The point defect Cr(i) in HZO (HfZrO4) (P21, No. 4) (ordered alloy) was studied in DD-RSH-CAM (remark: a lower state may be missing; less sure for a partly filled d or f shell; a charge may not be stable; this method missed its lab check), where its acceptor level (0/-1) above Ev equals 5.81 eV, its acceptor level (0/-1) below Ec equals 0.91 eV, its double acceptor level (-1/-2) above Ev equals 5.96 eV and its double acceptor level (-1/-2) below Ec equals 0.76 eV.

The point defect H(i) in cubic yttria (spin magnetic moments of 0 and 1 μB in charge states +1 and 0, respectively) was studied in DD-r2SCAN (remark: one charge is never the lowest (negative U)), where its donor level (+1/0) above Ev equals 5.82 eV and its donor level (+1/0) below Ec equals 0.99 eV.

Within r2SCAN, vanadium (V, which isn't a vacancy) on Si's site in Si2N2O (Cmc21) (net spin 2 μB at charge -1 and 3 μB at charge -2) (remark: one charge would lose its carrier to a band; this method missed its lab check) is found to have a double acceptor level (-1/-2) above Ev of 5.65 eV and a double acceptor level (-1/-2) below Ec of -0.02 eV.

Within DD-RSH-CAM, the point defect P(Al) in luzonite Ga3AlAs4 (P-43m, No. 215) (ordered alloy) (remark: a charge may not be stable) is found to have a double donor level (+2/+1) above Ev of 0.84 eV, a double donor level (+2/+1) below Ec of 1.05 eV, a donor level (+1/0) above Ev of 1.05 eV, a donor level (+1/0) below Ec of 0.84 eV, an acceptor level (0/-1) above Ev of 1.80 eV and an acceptor level (0/-1) below Ec of 0.09 eV.

The point defect Sb(Hf) in zircon-type hafnium orthosilicate (spin magnetic moments of 1 and 0 μB in charge states -4 and -5, respectively) was studied in HISS (remark: one charge is never the lowest (negative U); it has rearranged away from the named sites; an unsure charge correction; this method missed its lab check), where its transition level (-4/-5) above Ev equals 7.21 eV and its transition level (-4/-5) below Ec equals 1.00 eV.

The point defect Mo(i) in triclinic Ge4Se3S (P-1, No. 2) (ordered alloy) was studied in r2SCAN+rVV10 with HSE06 band edges (remark: a lower state may be missing; less sure for a partly filled d or f shell), where its triple donor level (+3/+2) above Ev equals 0.46 eV, its triple donor level (+3/+2) below Ec equals 1.00 eV, its transition level (+2/0) above Ev equals 0.60 eV, its transition level (+2/0) below Ec equals 0.86 eV, its transition level (0/-2) above Ev equals 1.03 eV and its transition level (0/-2) below Ec equals 0.43 eV.

Within r2SCAN with HSE06 band edges, Pd on Te's site in α-TeO2 (P41212) (remark: less sure for a partly filled d or f shell; the carriers may be the host's own; a charge may not be stable; the host's gap may be too narrow) is found to have a transition level (+4/+3) above Ev of 0.46 eV and a transition level (+4/+3) below Ec of 3.71 eV.

The point defect As(Zn) in cubic MgZn3Se4 (P-43m, No. 215) (ordered alloy) was studied in r2SCAN with HSE06 band edges (remark: the host's gap may be too narrow), where its donor level (+1/0) above Ev equals 1.75 eV, its donor level (+1/0) below Ec equals 0.89 eV, its acceptor level (0/-1) above Ev equals 2.28 eV and its acceptor level (0/-1) below Ec equals 0.36 eV.

Within r2SCAN, the Sn(Ge)–S(Ge) center in diamond-cubic germanium (Fd-3m, No. 227) (spin magnetic moments of 1 and 0 μB in charge states +1 and 0, respectively) (remark: it has rearranged away from the named sites; this method missed its lab check) is found to have a donor level (+1/0) above Ev of 0.35 eV and a donor level (+1/0) below Ec of 0.10 eV.

The point defect Re(In) in tetragonal InAlP2 (P-4m2, No. 115) was studied in r2SCAN with HSE06 band edges (remark: spin-orbit coupling matters here, and is left out; less sure for a partly filled d or f shell), where its donor level (+1/0) above Ev equals 0.84 eV, its donor level (+1/0) below Ec equals 1.43 eV, its acceptor level (0/-1) above Ev equals 1.93 eV and its acceptor level (0/-1) below Ec equals 0.33 eV.

Within DD-RSH-CAM, Ni on Si's site in ZrSiO4 (I41/amd) (remark: less sure for a partly filled d or f shell; this method missed its lab check) is found to have a donor level (+1/0) above Ev of 1.67 eV, a donor level (+1/0) below Ec of 6.33 eV, an acceptor level (0/-1) above Ev of 2.02 eV, an acceptor level (0/-1) below Ec of 5.98 eV, a double acceptor level (-1/-2) above Ev of 4.11 eV and a double acceptor level (-1/-2) below Ec of 3.89 eV.

The point defect P(O) in beta-gallium(III) oxide (O site in a shell of 3 Ga, mean radius 1.91 Å, charge states +1 and 0 with net moments of 0 μB and 1 μB respectively, the +1 state being metastable) was studied in HSE06 (remark: one charge is never the lowest (negative U)), where its donor level (+1/0) above Ev equals 3.14 eV and its donor level (+1/0) below Ec equals 1.07 eV.